First-principles data

crystal; system; functional; remark; quadrupole coupling C_Q of ¹¹⁵In [MHz]
amorphous InGaZnO4 (cooled at 270 K/ps); "In atom (bonded to 6 O; 2.68 Å from the defect) at an O vacancy holding one H (charge +1; as H on metal; the missing O was bonded to 2 In and 2 Zn; nearest metals Zn at 1.8 Å, Zn at 1.8 Å, In at 2.6 Å, In at 2.7 Å and Ga at 2.8 Å)"; HSE06 on r2SCAN geometries; "such values missed their lab check, which had only other elements; a learned potential made the glass"; 346